{"compound": "rhombohedral Sc2TeS", "space_group": "R3m, no. 160", "method": "r2SCAN meta-GGA", "optical dielectric constant (real part, 633 nm)": 0.86, "imaginary permittivity ε″ at 633 nm": 12}
{"compound": "orthorhombic AgEu2Si3", "space_group": "Fddd, no. 70", "method": "r2SCAN meta-GGA", "formation energy [eV per atom]": -0.6}
{"compound": "cubic Sn3MgBa4O12", "space_group": "Im-3m, no. 229", "method": "r2SCAN meta-GGA", "g(EF) [per eV per atom]": 0.51}
{"compound": "trigonal USrCsBr6", "space_group": "P-31c, no. 163", "method": "r2SCAN+U", "abs(CQ) for Sr [MHz]": 5.20, "highest NQR transition frequency for Sr [MHz]": 0.867, "Vzz at the Br nucleus [×10²¹ V/m²]": -6.16, "asymmetry parameter of the electric field gradient at Br": 0.85, "abs(CQ) for Br [MHz]": 46.0, "highest NQR transition frequency for Br [MHz]": 25.6}